| Crystal | Symmetry | Case | Theory | Result |
|---|---|---|---|---|
| ordered SiSe0.5S1.5(40-1) | #8 | outermost layer S, subsurface S, from the bulk band edges | r2SCAN+rVV10 | electron affinity χ 3.55 eV |
| Bi2Si2O7 | C2/m | As on Si's site | r2SCAN with HSE06 band edges | (+1/-1) thermodynamic transition level above the valence band edge 2.15 eV; (+1/-1) thermodynamic transition level below the conduction band edge 1.33 eV |
| YAu2Si2(101) | #139 | outermost layer a half layer of Y, subsurface Au | DFT (r2SCAN) | surface energy σ 1.12 J/m^2 |
| ordered Mg0.5Zn0.5Se | #122 | neutral vacant Se site (Va_Se), Se-rich | r2SCAN+rVV10 | unrelaxed defect formation energy 4.73 eV; ΔM_net 0.0 μ_B |